Calculated properties

compound & space group & system & method & result \\
\hline
tetragonal Cu$_2$NiSn & P4/mmm, No. 123 & uniaxial ε_[110] = -4.5%, ε$_⊥$ = 0 & DFT-r2SCAN & near-Fermi-level density of states (DOS, window half-width ≈ 0.2 eV) 0.386 states/eV per atom; ⟨v$_F$⟩ 7.842 10⁵ m/s; E$_{strain}$ 24.78 meV per atom; stress along the uniaxial loading direction (positive for tension) -14.55 GPa \\
trigonal Zr$_2$C & P$\bar{3}$m1, No. 164 & - & r2SCAN+D3(BJ)-ATM & near-Fermi-level density of states (DOS, window half-width ≈ 0.2 eV) 0.599 states/eV per atom; ⟨v$_F$⟩ 3.301 10⁵ m/s \\
orthorhombic Co$_2$PtAl$_4$ & Imm2, No. 44 & - & DFT-PBEsol & near-Fermi-level density of states (DOS, window half-width ≈ 0.2 eV) 0.490 states/eV per atom; Hill shear modulus 61.96 GPa; Hill Young's modulus E$_H$ 163.8 GPa; Poisson's ratio (Voigt–Reuss–Hill average) 0.322; longitudinal sound velocity v$_l$ (polycrystalline) 5.586 km/s; isotropic aggregate V$_S$ 2.861 km/s \\
MgLaAgSi2 & I-4m2 & - & TPSS & near-Fermi-level density of states (DOS, window half-width ≈ 0.2 eV) 0.493 states/eV per atom \\
orthorhombic Ru$_5$Ir & Amm2, No. 38 & - & DFT-HSE06 & near-Fermi-level density of states (DOS, window half-width ≈ 0.2 eV) 0.594 states/eV per atom \\
orthorhombic HfTa$_2$C & Cmmm, No. 65 & uniaxially strained by +3% along [100] & DFT (LDA) & near-Fermi-level density of states (DOS, window half-width ≈ 0.2 eV) 0.543 states/eV per atom; ⟨v$_F$⟩ 3.968 10⁵ m/s \\
tetragonal Tl$_2$CuCl$_2$Br$_2$ & I4/mmm, No. 139 & ε$_{biax}$ = -1% in the (110) plane & DFT-PBEsol & near-Fermi-level density of states (DOS, window half-width ≈ 0.2 eV) 0.469 states/eV per atom; E$_{strain}$ 1.129 meV per atom; average in-plane normal stress (+ tensile, − compressive) -0.624 GPa \\
hexagonal Ca$_2$PdCuP$_2$ & P$\bar{6}$m2, No. 187 & - & DFT-PBEsol & near-Fermi-level density of states (DOS, window half-width ≈ 0.2 eV) 0.236 states/eV per atom \\